Computed values

According to LDA, RbCuMnS2 [I-4m2, no. 119] has a total magnetic moment per atom of 1.00 μB/atom.
According to HSE06, the (001) surface of BiMnO3 [Pnma] (10.8 Å film) has a total magnetic moment per atom of 0.80 μB/atom.